We ran r2SCAN on CdTi in P4/nmm, tetragonal and found that its maximum ρλ over the transport axes is 20.6 ×10⁻¹⁶ Ω m². When MgTa4Ru5 in P4/mmm is calculated with r2SCAN, the maximum ρλ over the transport axes is 134 ×10⁻¹⁶ Ω m² and the degree of transport spin polarisation is 11 %. We ran r2SCAN on Ga6Mg2Pt in C2/m, monoclinic and found that its maximum ρλ over the transport axes is 15.3 ×10⁻¹⁶ Ω m². We ran r2SCAN on Al2GaV6 in P-1, triclinic and found that its maximum ρλ over the transport axes is 24.9 ×10⁻¹⁶ Ω m². When La2NNiP in P21/m, monoclinic is calculated with r2SCAN, the maximum ρλ over the transport axes is 111 ×10⁻¹⁶ Ω m². When Ba2Ga3Pd4Zn in P-4m2, tetragonal is calculated with r2SCAN, the maximum ρλ over the transport axes is 27.2 ×10⁻¹⁶ Ω m². We ran r2SCAN on MoNb4Zr in C2/m, monoclinic and found that its maximum ρλ over the transport axes is 9.34 ×10⁻¹⁶ Ω m². When Fe2Ni9Sn in P4/mmm, tetragonal is calculated with r2SCAN, the maximum ρλ over the transport axes is 20.1 ×10⁻¹⁶ Ω m² and the degree of transport spin polarisation is 71 %. When La2Zn2Ga in C2/m is calculated with r2SCAN, the maximum ρλ over the transport axes is 38.2 ×10⁻¹⁶ Ω m². When BiSn in I-4m2, tetragonal is calculated with r2SCAN+rVV10, the maximum ρλ over the transport axes is 9.37 ×10⁻¹⁶ Ω m². We ran r2SCAN+rVV10 on La6AlTe2 in P-62m and found that its maximum ρλ over the transport axes is 50.4 ×10⁻¹⁶ Ω m² and its degree of transport spin polarisation is 12 %. When InN2Ti3 in P63/mmc, hexagonal is calculated with r2SCAN, the maximum ρλ over the transport axes is 22.0 ×10⁻¹⁶ Ω m².